Calculations on a C–Si defect pair (C(O)–Si(Hf)) in hafnium dioxide (HfO₂) [Pca2₁, No. 29] (global-minimum configuration found for each charge state) with HSE06 (remark: the supercell may bias an open shell's anisotropy; not checked against measurements) yield a lowest principal value of the elastic dipole (positive if it expands the crystal) (charge +1, Fermi level at the valence band top) of -11.9 eV, a middle principal value of the elastic dipole (positive if it expands the crystal) (charge +1, Fermi level at the valence band top) of 0.2 eV and a highest principal value of the elastic dipole (positive if it expands the crystal) (charge +1, Fermi level at the valence band top) of 8.6 eV.

Calculations on an As–vacancy defect pair (As(Si)–Vac(Si)) in 4H-silicon carbide (in the lowest-energy configuration along its migration path) with r2SCAN (remark: a rival form or path lies close; the supercell may bias an open shell's anisotropy; not checked against measurements) yield a lowest principal value of the elastic dipole (positive if it expands the crystal) (charge -2, Fermi level at the valence band top) of 2.5 eV, a middle principal value of the elastic dipole (positive if it expands the crystal) (charge -2, Fermi level at the valence band top) of 7.1 eV and a highest principal value of the elastic dipole (positive if it expands the crystal) (charge -2, Fermi level at the valence band top) of 14.4 eV.